First-principles data

hybrid DFT (HSE06) predicts that the (Hf<sub>Al</sub> + Ti<sub>Al</sub>) complex in wurtzite AlN (#186) (charge 0, spin 1, about C1 symmetry, nucleus: Hf with 4 N at 2.02 to 2.09 Å, part of the defect, 2.91 Å from the atom with the most spin) (remark: hardly checked against measurements for such a metal; the isotropic part lacks core polarization) has an isotropic component of the ¹⁷⁷Hf hyperfine tensor of 22.4 MHz and a ¹⁷⁷Hf dipolar HFC A<sub>dip</sub> (A∥ = A<sub>iso</sub> + 2A_dip) of 11.0 MHz.

HSE06 ΔSCF on r2SCAN geometries gives the nearest metal to an H on metal at an O vacancy holding two H (charge +2) in In-Ga-Zn oxide (amorphous, 3:1:2 metal atomic ratio) (remark: not checked against measurements; a learned potential made the glass; without the cell's charged background, about 0.2 eV higher per unit of positive charge; some sites include a lasting rearrangement of the glass) a site-averaged In 3d CLS (4 In sites, site BE minus mean In BE in the defect-free film) of 0.27 eV, an In 3d BE shift vs. the defect-free film's In mean (lowest of 4 In sites) of -0.11 eV and an In 3d BE shift vs. the defect-free film's In mean (highest of 4 sites occupied by In) of 0.52 eV.

DFT (r2SCAN) predicts that RuO2 (P42/mnm) (rutile-type structure, in shear on (110) along [001], other stresses relaxed) (remark: this method missed its lab check; run without spin, though a magnetic state lies lower at the highest stress; in r2SCAN an instability sets in before the peak; the crystal gives way abruptly) has an ideal shear strength τ<sub>max</sub> (first peak of true stress vs. strain) of 29.8 GPa.

RPBE//rev-vdW-DF2 predicts that the reaction Al(iPr-amd)I* → Al(iPr-amd)* + I* on Al/Cu-terminated η2-CuAl(001) (axes b < c < a) (iPr-amd: N,N'-diisopropylacetamidinate) has an energy barrier for the surface reaction from the adsorbed initial state of 0.51 eV.

rev-vdW-DF2 predicts that the TiSi(210) slab with one Zr atom substituted at the Ti site 3.1 Å below its Si/Ti-terminated surface (axes b < c < a) (remark: this method missed its lab check on pure metals) has an energy to replace one titanium atom with zirconium using the elemental solids as reservoirs of -0.14 eV and an energy of the impurity at this site relative to the same kind of site 5.1 Å deep (negative means more stable here) of -0.10 eV.

RPBE at r2SCAN's lattice predicts that the (N<sub>C</sub> + Sn<sub>C</sub>) complex in diamond (C) (charge state 0, Cs symmetry) has an interatomic distance d_N–C from the defect N, averaged over 2 adjacent C atoms of 1.410 Å.

PBE0-D3(BJ)//ωB97X-D3(BJ) predicts that the association complex formed by SiH<sub>2</sub>I<sub>2</sub> and AlI<sub>3</sub> in the gas phase before they exchange ligands to yield SiHI<sub>3</sub> and AlHI<sub>2</sub> (2S+1 = 1) (remark: not checked against measurements) has a relative enthalpy at 298 K (vs. separated reactants) of -47.3 kJ mol⁻¹.

r2SCAN with HSE06 band edges predicts that Cr<sub>i</sub> in ordered Hf<sub>0.5</sub>Zr<sub>0.5</sub>O<sub>2</sub> (#4) (atomically ordered alloy, growth limit most favourable to defect formation, chromium chemical potential of 0 eV measured from the element) (remark: a lower state may be missing; not checked against measurements) has a formation energy (E<sub>F</sub> = E<sub>g</sub>/2) of 1.61 eV.

HSE06 on r2SCAN geometries predicts that an In atom (bonded to 5 O at 2.00 to 2.33 Å) in In-Ga-Zn oxide (amorphous, 4:1:1 metal atomic ratio) (pristine, quenched model 6) (remark: such values missed their lab check, which had only other elements; a learned potential made the glass) has a C_Q (e²qQ/h) of ¹¹⁵In of 280 MHz.

transition-state theory on r2SCAN+rVV10 gives one Ar atom in a-Ga<sub>2</sub>O<sub>3</sub> (at one cell's bottleneck, in a ring of 5 Ga and 5 O atoms, centred 1.67 Å from the nearest atom of the undisturbed glass, closest contact Ar to O 2.36 Å) (remark: not checked against measurements; a learned potential made the glass; bonds of the glass change; a lower path may be missing; the top is approximate, as no saddle converged; uncertain by an order of magnitude or more; a real film may be far more permeable) a log10 permeability coefficient (mol m⁻¹ s⁻¹ Pa⁻¹) for that cell at 25 °C, dilute gas of -94.4, a log10 permeability coefficient (mol m⁻¹ s⁻¹ Pa⁻¹) for that cell at 200 °C, dilute gas of -64.9 and a log10 permeability coefficient (mol m⁻¹ s⁻¹ Pa⁻¹) for that cell at 400 °C, dilute gas of -49.9.

HISS predicts that the (Te<sub>As</sub> + V<sub>Ga</sub>) complex in zincblende GaAs (μ<sub>tot</sub>(q = -1) = 1 μB, μ<sub>tot</sub>(q = -2) = 0 μB) (remark: this method missed its lab check) has a (-1/-2) defect level above the top of the valence band of 0.70 eV and a (-1/-2) defect level below the bottom of the conduction band of 1.01 eV.

transition-state theory on PBEsol with r2SCAN+rVV10's prefactor predicts that a single Cr adatom on 4H-SiC(0001), with one H on each top Si atom (remark: the same calculation in r2SCAN+rVV10 missed its lab check on barriers; only a scale, as the barrier is under 3 kT) has a single-path hopping rate in the most favorable direction at 250 °C of 1.1e+11 s⁻¹ and a single-path hopping rate in the most favorable direction at 400 °C of 1.8e+11 s⁻¹.

DFT (r2SCAN) predicts that an O vacancy with added S near the interface of amorphous HfO2 on amorphous InGaZnO4 (0.0 Å into the amorphous HfO2 from interface 1) (remark: one site in one model; includes a wider rearrangement of the stack; a lower structure may be missing; the defect moves or rebonds away from this site; not checked against measurements) has a reaction energy of passivation against elemental orthorhombic S<sub>8</sub> (negative if exothermic), E<sub>F</sub> at gap center of a-InGaZnO<sub>4</sub> of -2.23 eV and a passivation energy by reaction with H<sub>2</sub>S and release of H<sub>2</sub>, negative if exothermic, Fermi level at midgap of amorphous InGaZnO<sub>4</sub> of -1.95 eV.

transition-state theory with Eckart tunneling on PBE0-D3(BJ)//ωB97X-D3(BJ) gives the homogeneous gas-phase protolytic reaction between BH(CH<sub>3</sub>)<sub>2</sub> and H<sub>2</sub> producing BH<sub>2</sub>CH<sub>3</sub> and CH<sub>4</sub> (remark: the same calculation in ωB97M-V missed its lab check on rates) a log10 rate constant (cm3 molecule-1 s-1, 100 °C, high-P limit) of -23.7, a log10 rate constant (cm3 molecule-1 s-1, 200 °C, high-P limit) of -21.4, a log10 rate constant (cm3 molecule-1 s-1, 300 °C, high-P limit) of -19.8 and a log10 rate constant (cm3 molecule-1 s-1, 400 °C, high-P limit) of -18.7.

DD-PBE0 on HSE06 geometries predicts that substitutional vanadium on the Hf site in zircon-type HfSiO<sub>4</sub> (charge -2, spin 3/2, about C2v symmetry, nucleus: Hf with 8 O at 2.06 to 2.31 Å, 3.44 Å from the atom with the most spin, mean of 2 alike) has a net unpaired spin inside the atomic Voronoi polyhedron of 0.003 electrons.

DFT (r2SCAN) gives a Zn atom (bonded to 4 O; 2.79 Å from the defect) at interstitial H (charge -1; as a hydroxyl; nearest metals Zn at 2.4 Å, Ga at 2.6 Å, Zn at 2.6 Å, Ga at 2.7 Å and Zn at 2.8 Å) in amorphous In-Ga-Zn oxide (In:Ga:Zn = 1:1:4) (remark: not checked against measurements; a learned potential made the glass; the structure isn't a minimum in HSE06; it may ionize in a larger cell; metals trap two of the electrons, and in HSE06 such forms are almost never as stable as charge +1; includes a lasting rearrangement of the glass; without the cell's charged background, about 0.2 eV higher per unit of positive charge; with the core hole its sign may differ) an initial-state Zn 1s core-level binding energy shift relative to the Zn average in the defect-free film of 0.16 eV and a Zn 1s binding energy shift without final-state effects, relative to the same atom in the absence of the defect of 0.02 eV.

r2SCAN-D4//ωB97X-D3(BJ) gives the homogeneous gas-phase protolytic reaction between TaH(CH<sub>3</sub>)<sub>3</sub>Cl and H<sub>2</sub> producing TaH<sub>2</sub>(CH<sub>3</sub>)<sub>3</sub> and HCl (remark: the same calculation in ωB97M-V missed its lab check on transition metals' reaction enthalpies) a heat of reaction ΔH at 298 K of 175.1 kJ mol⁻¹.

HSE06 on r2SCAN geometries predicts that an O atom (bonded to 2 In and 1 Ga; 3.20 Å from the defect) at interstitial H (charge +1; as a hydroxyl; nearest metals Ga at 2.5 Å, In at 2.9 Å, In at 2.9 Å, Ga at 3.0 Å and Ga at 3.2 Å) in amorphous ternary oxide containing indium and gallium in a mole ratio of 1 to 2 (remark: such values missed their lab check; a learned potential made the glass; the structure isn't a minimum in HSE06) has a C_Q(¹⁷O) of 5.96 MHz.

r2SCAN+rVV10 predicts that a single In adatom on bare α-quartz SiO2(0001), closed by siloxane bridges (remark: this method missed its lab check on barriers; the search for paths was incomplete; a saddle lies slightly off the traced path) has a hopping diffusion barrier E<sub>hop</sub> along the lowest-barrier direction of 0.070 eV.

RPBE on rescaled r2SCAN geometries predicts that one additional He atom incorporated in an amorphous Ta<sub>2</sub>N matrix (in one cell, at the most stable site, with nearby atoms Ta 1.98, N 2.37, Ta 2.50 Å away, without zero-point energy) (remark: not checked against measurements; a most stable site has a host atom moved to another place, and a lower one may have been missed; a learned potential made the glass) has a ΔE<sub>sol</sub>,min per atom (He gas reference) of 1.45 eV.

DFT (r2SCAN) predicts that C on N's site with added H near the interface of pseudomorphic Al0.25Ga0.75N on GaN(0001) (at a depth of 4.2 Å in GaN, measured from interface 1 between its Ga face (0001) and Al<sub>0.25</sub>Ga<sub>0.75</sub>N) (remark: one site in one model; not checked against measurements) has a passivation energy referenced to molecular H<sub>2</sub> (negative = exothermic, E<sub>F</sub> at mid-gap of GaN) of -0.09 eV.

HSE06 on r2SCAN+rVV10 geometries gives a freestanding (100) film of cubic-phase CeO<sub>2</sub> (fluorite, space group Fm-3m) with a thickness of 6 cation layers (oxygen replaced with nitrogen on both faces, 1 × (3 out, 2 in) per face per 29 Å² cell) (remark: not checked against measurements) a specific surface energy (mean of both faces, relative to the crystal and free NH3 and H2O at 0 K) of 4.12 J/m2, an energy relative to the bulk cubic (fluorite, Fm-3m) phase and free NH3 and H2O at 0 K of 1261.0 meV per cation, an energy of the substituted film plus released H<sub>2</sub>O minus that of the bare film plus consumed NH<sub>3</sub>, per 3 O replaced by 2 N of 4.749 eV, a size of the vacuum-level shift from one face to the other of 0.00 eV and a shift in bulk-based ionization potential from the bare-slab value (averaged over both surfaces) of -2.10 eV.

r2SCAN+rVV10//rev-vdW-DF2 predicts that the reaction MoF6* → MoF5* + F* on Mo(110) precovered with 3.6 CH3 per nm² (1.12 nm² cell) (remark: the same calculation in rev-vdW-DF2 missed its lab check on clean surfaces' barriers; any barrier to entering the layer is left out; the saddle is mainly another motion than the bond's breaking; further bonds break past the saddle) has a transition-state energy referenced to the vapor-phase reactant of -3.07 eV.

BEEF-vdW on rescaled rev-vdW-DF2 geometries gives subsurface interstitial B under the Al-terminated NiAl(100) surface (1.5 B atoms/nm², most stable site 2.15 to 4.3 Å deep) (remark: the same calculation in rev-vdW-DF2 missed its lab check on pure metals; run without spin, though it may be magnetic) an energy relative to the B adatom of 2.57 eV.

LAK with a full core hole on r2SCAN geometries gives an O atom (neighbours Zn at 1.86 Å (which has 3 O), Ga at 1.90 Å (4 O), Ga at 1.90 Å (4 O); 3.92 Å from the defect) at an O vacancy (charge +2; the missing O was bonded to 2 Ga and 1 Zn; nearest metals Ga at 2.0 Å, Ga at 2.3 Å, Zn at 2.5 Å, Ga at 3.1 Å and Ga at 3.4 Å) in amorphous ternary oxide containing gallium and zinc in a mole ratio of 2 to 1 (remark: such values missed their lab check; a learned potential made the glass; includes a lasting rearrangement of the glass) an O K-edge XAS onset shift vs. the same atom in the defect-free structure of 0.07 eV and an O K-edge absorption centroid shift relative to the same atom without the defect of -0.17 eV.

hybrid DFT (HSE06) gives interstitial O near the interface of amorphous ZrO2 on amorphous Al2O3 (0.9 Å into the amorphous Al2O3 from interface 1, bonded to 2 Al + 1 Zr at charge +2, bonded to 3 Al at charge -2) (remark: one site in one model; the defect moves or rebonds away from this site; not converged with the cell's size; its depth differs with its charge; this method missed its lab check; includes rebonding) a mass-weighted structural difference between the equilibrium geometries in charge states 0 and -2 of 22.5 amu^½ Å.

DFT (r2SCAN) gives an O atom (bonded to 1 Ga and 3 Zn; 3.11 Å from the defect) at interstitial H (charge -1; as a hydroxyl; nearest metals Ga at 2.3 Å, Zn at 2.4 Å, Ga at 2.6 Å, Ga at 2.7 Å and Zn at 2.8 Å) in amorphous ternary oxide containing gallium and zinc in a mole ratio of 1 to 2 (remark: not checked against measurements; a learned potential made the glass; it may ionize in a larger cell; metals trap two of the electrons, and in HSE06 such forms are almost never as stable as charge +1; without the cell's charged background, about 0.2 eV higher per unit of positive charge; with the core hole its sign may differ) an initial-state O 1s core-level binding energy shift relative to the O average in the defect-free film of 0.25 eV and an O 1s binding energy shift without final-state effects, relative to the same atom in the absence of the defect of -0.21 eV.

r2SCAN on PBEsol geometries predicts that Mo_Ta at the 71° mixed 1/2⟨111⟩ dislocation in cubic Ta (#229) (Burgers vector b = 1/2⟨111⟩, ξ = ⟨111⟩, glide on (110), linear defect density of 1 per 8.5 Å) (remark: this method missed its lab check) has a segregation energy to the dislocation, sign chosen so that positive means attraction of 0.13 eV.

rev-vdW-DF2 gives solid B3N9Cl6 (SMILES N#[N+]N1[B-](Cl)(Cl)N([N+]#N)[B-](Cl)(Cl)N([N+]#N)[B-]1(Cl)Cl) (crystalline molecular solid, P21/c symmetry, primitive-cell Z = 4) a mean distance between bonded boron and chlorine atoms of 1.823 Å, a mean distance between bonded boron and nitrogen atoms of 1.593 Å, an intermolecular d<sub>min</sub>(Cl···N) of 3.30 Å, a shortest intermolecular d(N···N) of 3.17 Å and a shortest intermolecular d(Cl···Cl) of 3.51 Å.

rev-vdW-DF2 gives AlHBr<sub>2</sub>* → AlBr<sub>2</sub>* + H* on the Al-terminated D0₂₃ ZrAl<sub>3</sub>(110) surface a d(Al–H) at the transition state for the bond being cleaved of 3.08 Å, a transition-state imaginary-mode wavenumber with immobile slab atoms, sign dropped of 305 cm^-1, a net charge on the adsorbate at the saddle point (Bader partitioning) of -1.42 e and a ΔE<sub>ZPE</sub>‡ for the forward reaction of -0.06 eV.

optB88-vdW//rev-vdW-DF2 predicts that PH<sub>2</sub> adsorbed on the (110) facet of tetragonal-phase MoSi<sub>2</sub> terminated by molybdenum and silicon (remark: the same calculation in rev-vdW-DF2 missed its lab check) has a formation energy w.r.t. PH<sub>3</sub>(g) + H<sub>2</sub>(g) of -1.14 eV.

RPBE//r2SCAN+rVV10 gives the reaction Fe* + NH3(g) → Fe(NH3)* at a top Fe atom (originally bonded to 5 Cl) on (10-14) facet of FeCl<sub>2</sub> (periodic surface cell, 1.50 nm² in area) (remark: not checked against measurements; its electronic state is in doubt) a ΔE<sub>rxn</sub> for the ligand-uptake step of -0.59 eV.